Computed values

anticotunnite lithium oxide, C atom occupying an O lattice site (C_O) by the study of a defect (r2SCAN, along one configuration coordinate) -> width of the defect's emission band at half its height, at 300 K 0.73 eV, defect's Huang-Rhys factor 15.5
Nb2MoO8 (P1), Sb atom occupying a Mo lattice site (Sb_Mo) by the study of a defect (r2SCAN, along one configuration coordinate) -> width of the defect's emission band at half its height, at 300 K 0.69 eV, defect's Huang-Rhys factor 19.9
CuCdAlS3 (Cm), K atom occupying an Al lattice site (K_Al) by the study of a defect (r2SCAN, along one configuration coordinate) -> width of the defect's emission band at half its height, at 300 K 0.19 eV